First-principles data

1. α-cristobalite SiO2(101) surface with 4.9 single silanol groups per nm², band of the O-H stretch of weakly hydrogen-bonded OH bonded to Hf and Si (one mode per cell) at the reacting site after the step O-HfI3* + NH3 → O-HfI2(NH2)* + HI (earlier: HfI4 binds at O-H and loses I as HI), cell area 1.6 nm²: DFT-PBEsol (remark: not checked against measurements; another conformer than in r2SCAN+rVV10; the product may have lower forms) absolute IR intensity A per cell (E-field perpendicular to the surface) 39 km/mol